Compound	Symmetry	Method	E_f [eV/atom]
HfTaC2	P4/mmm	revPBE	-0.83